Calculated properties

PbThF6 [P2/c, No. 13] was studied in r2SCAN+rVV10, where its effective mass of electrons at an angle of 5° to the crystallographic c axis equals 1.2 m_0, its electron m* (∥ b) equals 1.7 m_0 and its electron eff. mass (5° off the (100) normal) equals 2.0 m_0.

CaLaPH2 [Cmcm, No. 63] was studied in r²SCAN, where its dNN(Ca–H) equals 2.29 Å, its dNN(La–H) equals 2.48 Å and its dNN(Ca–P) equals 2.86 Å.

Within HSE, NaFeCl5 [C2/c, No. 15] is found to have a calculated smallest valence-to-conduction band separation at the same k-point of 1.09 eV.

MgCoPdO4 [Imma, No. 74] was studied in r2SCAN+U, where its hole effective mass along the a axis equals 0.77 m_0 and its hole eff. mass (b direction) equals 21 m_0.